| formula | symmetry | case | theory | remark | defect formation energy [eV] |
|---|---|---|---|---|---|
| monoclinic ordered Cd₀.₆Hg₀.₂Zn₀.₂Se | Cm | neutral vacancy on the cadmium sublattice (site 2 of 4), 40-atom supercell, referenced to the pure elements | PBEsol | doubtful: it relaxed to a cell whose proportions differ from the given one's by over 8% | 2.9 |